Computed values

crystal	space group	case	functional	formation energy with the Fermi level at midgap [eV]
Ca2AuSb	Fm-3m	Sb vacancy, in the growth that favours it most	r2SCAN+rVV10 with HSE06 band edges	1.58
normal spinel dimagnesium titanate	-	hydrogen in an interstitial position, in the growth regime where the defect forms most readily	r2SCAN with HSE06 band edges	1.39